Task: estimate the r2SCAN+SOC result for Sc2TeS [R3m].
Answer: volume 21.1 Å³ per atom

Task: estimate the hybrid DFT (HSE06) result for Sc2MnNiAu8 [I4/mmm].
Answer: volume 17.6 Å³ per atom

Q: What does DFT (r2SCAN) give for V4Pd [Fmmm]?
A: The volume is 13.6 Å³ per atom.

Q: What does DFT (PBEsol) give for CsRbHfBr6 [I-4]?
A: The volume is 34.0 Å³ per atom.